reaction RhCp(CO)2* → Rh(CO)2* + (Cp)* on Rh(211) precovered with 11.2 H per nm², 1.78 nm² surface supercell | optB88-vdW//rev-vdW-DF2 (remark: the same calculation in rev-vdW-DF2 missed its lab check on clean surfaces' barriers; only an estimate, as no saddle converged; the clean surface's value is doubtful) | ΔEa,app (covered − clean), with gas-phase reference states 1.65 eV